Simulation summary

With r2SCAN+rVV10, we obtain for an Ag (110) contact to ML MoSi₂N₄ a unrelaxed work of separation of 0.427 J/m², a spacing of 2.88 Å, a work function of the contact of 4.20 eV and a change of vacuum level on adding the sheet of -0.635 eV. Calculations on LiGa (110) (Fd3̄m) on top of Sr₂GeSe₄ (100) (Ama2) with r2SCAN+rVV10 (remark: this method failed a lab check: work of separation) yield a work of separation of 0.873 J/m². Calculations on Ti₂C (P4₂/mnm) with r2SCAN meta-GGA yield a formation energy of -0.7 eV per atom. With HSE06 + SOC, we obtain for the junction between Hg₀.₆₈₇₅Mg₀.₃₁₂₅Se₀.₆₈₇₅Te₀.₃₁₂₅ and HgMgTe (Hg fraction 0.3125), coherently strained to (001)-oriented MgTe an electron barrier from the first layer into the second of 1.01 eV, a hole barrier from the first layer into the second of 0.231 eV, a calculated first layer's gap of 0.372 eV and a calculated second layer's gap of 1.61 eV. Calculations on C₄₉-TiSi₂ on Si (111) with r2SCAN with HSE06 band edges yield an electron barrier of 0.467 eV and a hole barrier of 0.652 eV. With HSE06 + SOC, we obtain for the junction between AlGaN (Al fraction 0.25) and AlN, coherently strained to (0001)-oriented GaN an electron barrier from the first layer into the second of 1.10 eV, a calculated first layer's gap of 3.68 eV and a calculated second layer's gap of 5.08 eV. Calculations on Mg₂Sn (111) (Fm3̄m) on top of PbBi₂S₄ (001) (Pnma) with r2SCAN+rVV10 yield a work of separation of 0.707 J/m², a shortest distance across of 2.46 Å and an interface dipole of -1.33 eV. With r2SCAN+rVV10, we obtain for ScRh₃ (100) (Pm3̄m) on top of TiC (100) (Fm3̄m) a work of separation of 3.56 J/m², a shortest distance across of 2.05 Å and a contact potential of 0.349 eV. With r2SCAN meta-GGA, we obtain for FeSi-type ZrSb a density of 7.75 g/cm³, an energy above competing phases of 9 meV/atom, a cohesive energy of 4.92 eV/atom and a states at Fermi level of 0.44 per eV per atom. Calculations on F-43m BN(100) on Cmcm MgTi2O5(110), fit 2 with r2SCAN+rVV10 yield a work of separation of 1.50 J/m², a shortest distance across of 1.41 Å and an interface dipole of 1.48 eV. Calculations on P63/mmc MoSe2(0001) on R-3 CrGeTe3(0001) with r2SCAN+rVV10 yield a work of separation of 0.288 J/m², a shortest distance across of 3.77 Å and an interface dipole of 0.0906 eV. Calculations on MgMoN₂ (0001) (P6₃/mmc) on top of WSe₂ (0001) (P6₃/mmc) with r2SCAN+rVV10 yield a work of separation of 0.797 J/m², a shortest distance across of 2.76 Å and an interface dipole of -0.810 eV. With r2SCAN+rVV10, we obtain for CaMgC₂O₆ (101̄4) (R3̄) on top of InSb (111)A (F4̄3m) a work of separation of 0.524 J/m², a shortest distance across of 2.38 Å and an interface dipole of -0.525 eV. Calculations on Pb (111) (Fm3̄m) on top of V₂B₃ (010) (Cmcm) with r2SCAN+rVV10 yield a work of separation of 2.58 J/m², a shortest distance across of 2.75 Å and a contact potential of -0.484 eV. Calculations on Ga₂GeSe (I4̄2d) with DD-RSH-CAM with spin-orbit coupling yield a calculated band gap of 1.3 eV. With r2SCAN+rVV10 with HSE06 band edges, we obtain for P4/mmm Ba2Nb5O9(001) on F-43m BeTe(100), fit 2 (remark: this method failed a lab check: a barrier's change between two metals on one substrate) an electron barrier of 0.871 eV and a hole barrier of 1.51 eV.